Calculated properties

Crystal & Symmetry & Case & Functional & Remark & Result \\
\hline
Co & Fm-3m & suspended 0.83 nm diameter [111]-oriented nanowire, 31 atoms per repeat & PBEsol & a lower magnetic state may have been missed & N(EF) 0.620 states/(eV atom) \\
amorphous SiO2 with 4.1 Si-CH3 per nm² & - & surface Si atom (bonded to 2 O and C, and to O of the adsorbate; 0.4 Å below the adsorbate-free surface's top heavy atom) beside reacted Hf(OiPr)4 (split into C9H21HfO3 (on O) and C3H7O (on Si)), coverage 0.34 per nm² & HSE06 ΔSCF on r2SCAN+rVV10 geometries & its lab check passed, but had no case like this; one small patch, and a learned potential made the glass; other products may be lower & Si 2p3/2 core-level binding energy (CLBE, from the surface's pre-adsorption vacuum level, aligned to one measured peak) 107.42 eV; Si 2p3/2 chemical shift referenced to the substrate's own Si 2p3/2 line -0.68 eV \\
uncharged aqueous species [Mn(C2H3O2)(OH)(H2O)4] & - & distorted octahedral, sextet, ligand bound by 1 carboxyl O; ligand, in any protonation state: acetate & ωB97M-V/SMD//B3LYP-D4 with no outer waters & - & WBI(Mn–O_carboxyl) 0.20; WBI of the Mn–O(hydroxide) bond 0.29; smallest Wiberg bond order among the Mn–OH2 bonds 0.09; highest Wiberg bond index (WBI) between Mn and a coordinated water molecule 0.14 \\
monoclinic HfO2 & P21/c & C on O's site next to Sn on Hf's site, in its lowest form at each charge & HSE06 & not checked against measurements & transition level (+4/+2) above Ev 2.50 eV; rate of change with pressure of ET − EV for the (+4/+2) level -19 meV/GPa; pressure derivative of the (+4/+2) level depth below the conduction-band minimum 19 meV/GPa \\
otherwise H-covered Ge(001)-2×1 & - & reaction SiCl3* + H* → SiCl2* + HCl(g) (elimination from an adsorbed fragment; the group's Cl leaves with the other site's H, and its Si atom bonds to that site) at the two atoms of one dimer (Ge-SiCl3 and Ge-H), 2.56 nm² cell & transition-state theory on ωB97M-V//r2SCAN+rVV10 & not checked against measurements & log₁₀ of the first-order rate constant for barrier crossing at 300 °C, in s⁻¹ -13.0; log₁₀ of the first-order rate constant for barrier crossing at 400 °C, in s⁻¹ -9.0; log₁₀ of the first-order rate constant for barrier crossing at 500 °C, in s⁻¹ -6.0 \\
CoSi2 & Fm-3m & Ni migration by the vacancy mechanism, starting from Ni on Si's site and a vacancy of Si, whose lowest pair has Ni moved to Co's site & r2SCAN & - & Bader charge on Ni at the saddle point -0.22 e; magnetic moment of Ni at the transition state 0.02 μB; transition-state relaxation volume -6.0 Å^3; d_min(Ni-Si) at the TS 2.33 Å; d_min(Ni-Co) at the TS 2.54 Å \\
a-InGaZnO (In:Ga:Zn = 1:4:1) & - & Ga atom (with a share of the trapped electrons; neighbours O at 1.88, 1.90, 2.05 and 2.14 Å; nearest metal Ga at 2.44 Å; 3.93 Å from the defect) at an O vacancy holding one H (charge -1; as H on metal; the missing O was bonded to 1 In, 2 Ga and 1 Zn; nearest metals Ga at 1.7 Å, Zn at 2.1 Å, In at 2.3 Å, Ga at 2.6 Å and Ga at 3.4 Å) & HSE06 on r2SCAN geometries & such values missed their lab check; a learned potential made the glass; metals trap two of the electrons, and in HSE06 such forms are almost never as stable as charge +1; includes a lasting rearrangement of the glass & C_Q(⁷¹Ga) -27.1 MHz; electric field gradient asymmetry parameter 0.46 \\
m-ZrO2 & - & substitutional iridium impurity at the zirconium site, net spin 1 μB at charge -2 and 0 μB at charge -3 & HISS & one charge is never the lowest (negative U); such barriers missed their lab check, and real ones can be far lower & classical electron trapping barrier from configuration-coordinate potential energy curves, defect charge -2 before capture 0.02 eV; Marcus-theory energy barrier to electron capture, initial charge -2 0.03 eV \\
an extra Pt atom in amorphous Al2O3 & - & mean over cells' lowest sites & HSE06 on r2SCAN geometries & not checked against measurements; a learned potential made the glass; charge or spin leaves the guest in some cells; an electronic state is unsure & transition level (+4/+3) above Ev 0.04 eV \\
acetylacetone (enol) adsorbed on GaN(10-10), with one OH on each top Ga and one H on each top N & - & coverage 1.01 per nm², intact & r2SCAN+rVV10 & - & closest H···O hydrogen-bonding contact, surface O-H as donor 1.85 Å; largest-magnitude change in O-H bond length on adsorption (signed) -0.021 Å \\
a-InGaZnO4 functionalized with OH at 6.9 groups/nm² & - & surface Ga atom (bonded to 3 O, and to N of the adsorbate; 1.4 Å below the adsorbate-free surface's top heavy atom) beside the adsorbed product of the step O-H* + O-Hf(NEtMe)3* → (O)2Hf(NEtMe)2* + HNEtMe (earlier: Hf(NEtMe)4 binds at O-H and loses NEtMe as HNEtMe), coverage 0.86 per nm² & r2SCAN ΔSCF on r2SCAN+rVV10 geometries & its lab check passed, but had no case like this; one small patch, and a learned potential made the glass; the surface is metastable, as it has a lower form; its calibration, in a metal, may not carry over; the product may have lower forms & Ga 2p3/2 core-level binding energy (CLBE, from the surface's pre-adsorption vacuum level, aligned to one measured peak) 1122.69 eV \\
4H-SiC & P63mc & Be on Si's site next to Ga on Si's site, in its lowest form at each charge & HSE06 & the spin is unsure; not checked against measurements & CTL (0/-1) referenced to the valence band edge, cell volume changed hydrostatically by -1.5% 0.361 eV; CTL (0/-1) referenced to the valence band edge, cell volume changed hydrostatically by +1.5% 0.351 eV; Fermi level above EV at which the stable charge state changes between 0 and -1, with +2% biaxial strain in the (001) plane 0.227 eV; Fermi level above EV at which the stable charge state changes between 0 and -1, for the lowest-energy defect orientation at -1% strain under uniaxial stress along [100] 0.282 eV; Fermi level above EV at which the stable charge state changes between 0 and -1, for the lowest-energy defect orientation at +1% strain under uniaxial stress along [100] 0.305 eV \\